Simulation summary

## Ba1 Cr1 F8 Sr2 in No. 2, (110) slab, 7.1 Å thick film
PBEsol+DMFT results
max. long-lived d moment (PM state): 3.932 μB
largest instantaneous d-shell magnetic moment: 3.959 μB

## Ag6 As5 Ba2 in No. 139, neutral V_Ba defect, 26-atom supercell, referenced to the pure elements
PET-MAD-S 1.6 (machine-learned potential) results
defect formation energy: 3.97 eV

## La1 O6 Ru1 Sb1 in No. 149
r²SCAN results
atomic volume: 13.9 Å³ per atom

## Mo2 S3 Te1 in No. 25, neutral V_Mo defect (site 4 of 4), 24-atom host supercell
rVV10 results
remark: doubtful: the moment doesn't fit the electron count, so bands are partly filled on this k-mesh
net spin magnetic moment per cell: 2.247 μB
largest local magnetic moment (spin contribution): 0.270 μB

## Br1 I2 P1 Zn3 in No. 6, Se_P defect, 1/4 substitution
r²SCAN results
calculated maximum bandgap in the neighbourhood of the Fermi energy: 2.032 eV
calculated energy of the lowest unoccupied state relative to the highest occupied state: 0.000 eV

## Hf3 S2 Se8 Ta2 in No. 8, neutral V_Ta defect (next to 1 S and 5 Se), 30-atom supercell, referenced to the pure elements
MS-PBEl results
remark: doubtful: it includes the strain energy of another functional's geometry
defect formation energy: 3.30 eV

## Co1 Cu4 Pt2 in No. 71, (010) slab, 5.4 Å thick film
r²SCAN results
density of states within about 0.2 eV of the Fermi energy: 0.675 states/eV per atom
spin polarisation near the Fermi level: -34.60 %
largest local magnetic moment (spin contribution): 2.141 μB

## H₄CdCN₂OCl₂ in No. 2, Br_Cl defect (2-fold site), 1/8 substitution
N12 results
remark: doubtful: it includes the strain energy of another functional's geometry
substitution energy E_sub: 0.37 eV

## InGaTe5 in Cmc21
BEEF-vdW results
remark: doubtful: it includes the strain energy of another functional's geometry
formation energy: -0.21 eV atom⁻¹

## Ti4C2SSe in P-6m2, (11-20) surface, 8.0 Å film
r²SCAN results
surface energy: 2.16 J m⁻²

## Ru1 Te3 V1 in No. 148
PBEsol results
speed of sound (longitudinal, polycrystalline): 3.925 km s⁻¹
aggregate shear-wave velocity VS: 2.065 km s⁻¹
θD from the mean sound velocity: 243.9 K

## LiMoOsAl in F-43m, neutral Al-on-Li antisite, 32-atom cell
v2-sregTM results
density of states within about 0.4 eV of the Fermi energy: 0.307 states/eV per atom